Computed values

OFR2 run on V2NiPt2Pd [Pmm2] finished: density of states within about 0.4 eV of the Fermi level = 0.776 states/eV per atom, energy of mixing from V2Pt3Pd and V2Ni3Pd in the Pmm2 structure = -17.08 meV/atom
PET-MAD-S 1.6+D3(BJ) (machine-learned potential) run on Ba4Au2AsP [P2/m] finished: shear modulus (Hill average) = 17.96 GPa, Young's modulus (Hill average) = 45.44 GPa, Poisson's ratio (Hill average) = 0.265, longitudinal speed of sound in a polycrystal = 3.053 km/s, transverse speed of sound in a polycrystal = 1.726 km/s, elastic Debye temperature = 172.9 K
PBEsol run on Na4AuI2Cl [P2/m] finished: electron effective mass = 0.36 electron masses
PET-OMAD-S (machine-learned potential) run on MgCdSTe [R3m], +2% (0001) biaxial strain finished: volume = 29.0 Å³ per atom